rubidium arsenide in P6_3/mmc / r2SCAN+rVV10 / Bader partial charge averaged over Rb sites 0.66 e / Bader partial charge averaged over As sites -1.99 e
Cs3K3CaBr8 in R-3m / r2SCAN+rVV10 / cesium electric field gradient (V_zz) -7.63 ×10²¹ V/m² / EFG asymmetry (Cs) 0.22 / Cs quadrupolar coupling constant C_Q (absolute value) 0.633 MHz / highest Cs NQR frequency 0.135 MHz / potassium electric field gradient (V_zz) 0.95 ×10²¹ V/m² / EFG asymmetry (K) 0.36
K5NaO2Br2 in Amm2 / r2SCAN+rVV10 shifted to the HSE06 gap / computed absorption onset energy minus bandgap 0.06 eV / direct absorption onset at α = 10 μm⁻¹ 5.24 eV / optical absorption coefficient for vertical transitions at a wavelength of 589 nm 0.00 per μm / limiting efficiency of a 0.5-micrometre-thick solar cell based on the direct absorption spectrum 10.7 %
Ruddlesden–Popper Li2SrTa2O7 in I4/mmm / r2SCAN / 5d-projected electron count per Ta site in the occupied bands 2.4 / mean energy of the filled tantalum 5d states measured from the valence band edge -3.82 eV / 2p-projected electron count per O site in the occupied bands 5.0 / mean energy of the filled oxygen 2p states measured from the valence band edge -2.31 eV
Tl3DyAs2O6 in P-3m1 / r2SCAN / ΔE_f -1.71 eV atom⁻¹
Ba2InF8 in P-1 / r2SCAN / ΔE_f -3.29 eV atom⁻¹
NaAu2Sb2 in C2/m / r2SCAN+rVV10 / Fermi-level density of states 0.21 per eV per atom
IrTeI in P2_1/m / r2SCAN+rVV10 shifted to the HSE06 gap / long-wavelength refractive index 3.41 / high-frequency relative permittivity 11.6 / n at 589 nm 4.15 / birefringence in the long-wavelength limit 0.558 / birefringence Δn at 589 nm 0.878 / direct absorption onset at α = 1 μm⁻¹ 1.59 eV
Rb2Mg5P4 in Cmcm / r2SCAN shifted to the HSE06 gap / refractive index for 589 nm light polarised parallel to the a-axis 2.81 / n (E ∥ b, λ = 589 nm) 2.85 / refractive index along the c axis at 589 nm 2.82
CaMg2Zn6 in Immm / r2SCAN / interband imaginary permittivity ε″ at 0.5 eV 57 / interband imaginary permittivity ε″ at 0.75 eV 66 / interband imaginary permittivity ε″ at 1 eV 51 / interband imaginary permittivity ε″ at 1.25 eV 44 / interband imaginary permittivity ε″ at 1.5 eV 39 / interband imaginary permittivity ε″ at 2 eV 22
La4Pt3Cu in Pmm2 / r2SCAN / Fermi-level density of states 0.81 per eV per atom
CaMg2Ni9 in R-3m / r2SCAN / average volume per atom 13.1 Å3/atom